Simulation summary

monoclinic La3Sc2P5 (C2/m), at 6 gigapascals by DFT-PBEsol -> lattice parameter along the a axis 13.01 angstrom, unit cell dimension b 3.949 angstrom, cell parameter along the c axis 9.689 angstrom, density 5.060 g/cc, mean nearest-neighbor separation 2.721 angstrom, average nearest-neighbor distance at the 6-coordinate P site 2.795 angstrom
rhombohedral K4AlTaCl12 (R-3m) by DFT-PBEsol -> lattice parameter along the a axis 6.936 angstrom, cell parameter along the c axis 34.91 angstrom, density 2.705 g/cc, mean nearest-neighbor separation 2.511 angstrom
ThCr2Si2-type LaPd2As2 by DFT-PBE -> lattice parameter along the a axis 4.345 angstrom, cell parameter along the c axis 10.54 angstrom, density 8.373 g/cc, mean nearest-neighbor separation 2.709 angstrom
orthorhombic Hf2Ni3Si4 (Cmce) by DFT-r2SCAN -> lattice parameter along the a axis 5.147 angstrom, unit cell dimension b 13.57 angstrom, cell parameter along the c axis 6.822 angstrom, density 8.999 g/cc, mean nearest-neighbor separation 2.401 angstrom, smallest first-neighbour distance of nickel 2.273 angstrom